Crystal; Symmetry; System; Theory; Remark; Result; lab value
Zr4AuGa; P4/mcc; neutral missing Zr atom (v_Zr), 24-atom cell; r2SCAN; -; N(E) within ~0.4 eV of EF 1.034 states/eV per atom; -
Pb2Sn4S3Se3; P2/m; Sb substituting for Sn (site 1 of 2), 1 in 8; PET-OMAD-S (machine-learned potential); -; substitution energy 0.80 eV; -
Ga2Al5Sb7; R3m; -; PET-OMat-S (machine-learned potential); -; compression modulus 48 GPa; -
SrY3In2; Pmc2_1; -; PET-OMAD-S (machine-learned potential); without LO-TO splitting; highest Γ-point phonon frequency 173 cm⁻¹; -
Na3AgTe4O14; C2/m; -; HSE06; -; calculated band-gap energy 1.15 eV; -
ZrNi3Ge2; P6_3/mmc; Hf-for-Zr substitution (Hf_Zr), 1 in 6; PBEsol; -; N(E) within ~0.4 eV of EF 0.640 states/eV per atom; -
ScInGaN3; C2/m; Cd-for-Ga substitution (Cd_Ga) (site 1 of 2), 1 in 4; WC; doubtful: it includes the strain energy of another functional's geometry; substitution energy 2.31 eV; -
potassium tantalate; R-3; neutral missing K atom (v_K), 40-atom cell; B3LYP; doubtful: the moment doesn't fit the electron count, so bands are partly filled on this k-mesh; "calculated max. energy gap near EF 5.761 eV; calculated E_LUMO − E_HOMO 0.000 eV; net μ_spin per cell 0.750 μB; maximum spin magnetic moment on a single atom 0.061 μB"; undoped KTaO3 (perovskite, Pm-3m): band gap 3.5 eV
GeSi3C3Sn; Pm; Bi substituting for Sn, 1 in 4; vdW-DF-C09; doubtful: it includes the strain energy of another functional's geometry; substitution energy 1.36 eV; -
Cu3Al2; R-3m; -; r2SCAN; -; N(E) within ~0.2 eV of EF 0.253 states/eV per atom; -
Cu2CdGeSTe3; Cm; (010)-oriented surface, 8.4 Å film; HSE06; -; calculated band-gap energy 1.58 eV; -
Mo2IrNiGe2; P-4m2; -; r2SCAN; -; N(E) within ~0.2 eV of EF 0.978 states/eV per atom; -
ThIrSi3; I4mm; neutral H in an interstitial position (H_i), 25-atom cell; r2SCAN; -; N(E) within ~0.4 eV of EF 0.343 states/eV per atom; -
Ta8W; I4/mmm; neutral N in an interstitial position (N_i), 27-atom cell; BLYP; -; N(E) within ~0.4 eV of EF 1.032 states/eV per atom; -
W8Ru; I4/mmm; (100)-oriented surface, 9.4 Å film; r2SCAN; -; vacuum work function 4.16 eV; -
Zr3Sn; Pm-3m; (111)-oriented surface, 15.3 Å film; HSE06; -; vacuum work function 4.05 eV; -
2H-tungsten diselenide; P6_3/mmc; Fe-for-W substitution (Fe_W), 1 in 8; r2SCAN; -; "net μ_spin per cell 2 μB; maximum spin magnetic moment on a single atom 2.498 μB"; -
Ti4Ag3; I4/mmm; (110)-oriented surface, 10.2 Å film; EAM (force field); -; surface energy per unit area 1.22 J/m^2; -
MgMnAu2; P4/mmm; Zn substituting for Mn, 1 in 8; PET-OMat-S (machine-learned potential); -; substitution energy -0.28 eV; -
Ti2InN; R3m; -; HSE06; -; N(E) within ~0.4 eV of EF 0.390 states/eV per atom; -
Rh4Co; R-3m; -; r2SCAN; "doubtful; without LO-TO splitting"; highest Γ-point phonon frequency 262 cm⁻¹; -
Hf2NiZnN; P4/nmm; (101)-oriented surface, 13.0 Å film; vdW-DF3-opt1; doubtful: it includes the strain energy of another functional's geometry; surface energy per unit area 2.03 J/m^2; -
FeCo4; R-3m; -; r2SCAN; doubtful: it includes the strain energy of another functional's geometry; E_form -0.09 eV/atom; -
TaTcIrAl; F-43m; -; PBEsol; -; E_form -0.70 eV/atom; -
VRh; P4/mmm; (101)-oriented surface, 10.8 Å film; HSE06; doubtful: the cells may differ in a second way, such as a distortion that only some of them made, so their differences needn't come from the stated change; N(E) within ~0.2 eV of EF 0.617 states/eV per atom; -
Y8SnSb3Te4; R-3m; -; r2SCAN; -; E_form -1.48 eV/atom; -
ZnCd4Se2S3; C2; -; HSE06; -; E_form -0.77 eV/atom; -
Zr8N2O3; C2/m; (110)-oriented surface, 11.0 Å film; HSE06; -; N(E) within ~0.2 eV of EF 0.428 states/eV per atom; -
NaCd4As3; R-3m; In substituting for Cd (4-fold site), 1 in 16; r2SCAN+D3(BJ); -; substitution energy 0.34 eV; -
PtSi; -; (100) film, about 8 Å thick, with Ge for the outermost Si; PBEsol; -; N(E) within ~0.2 eV of EF 0.435 states/eV per atom; -
ZrPd5Ag2; I4/mmm; (100)-oriented surface, 6.0 Å film; HSE12; -; N(E) within ~0.2 eV of EF 0.285 states/eV per atom; -
Hf3ZrSe6Te2; Cm; two-dimensional structure, 1 layer; r2SCAN+D3(BJ); -; "average nearest-neighbor distance 2.701 Å; separation of the outermost nuclei along the surface normal 3.469 Å; cell length a 3.824 Å; b lattice parameter 13.24 Å"; -